When tetragonal Lu2GaSi2 (#127) is calculated with r²SCAN, the compression modulus is 87 GPa.
We ran r2SCAN+rVV10 on tetragonal KGaSe2 (#119) and found that its compression modulus is 39 GPa.
We ran r²SCAN on Zn3V2O8 (Cmce) and found that its compression modulus is 131 GPa. When it is measured, the bulk modulus is 120 GPa (kagome staircase, orthorhombic, XRD under pressure).
We ran r²SCAN on TmTiGe (P4/nmm) and found that its compression modulus is 98 GPa.
When triclinic Li2Cu2Mg2PH4Br9 (#1) is calculated with r²SCAN, the compression modulus is 14 GPa.
We ran r²SCAN on tetragonal Co3Ir4Al (#123) and found that its compression modulus is 252 GPa.
We ran r2SCAN+rVV10 on rhombohedral Ba2In2Te3 (#166) and found that its compression modulus is 30 GPa.
We ran r2SCAN+rVV10 on monoclinic As2SeS2 (#12) and found that its compression modulus is 24 GPa.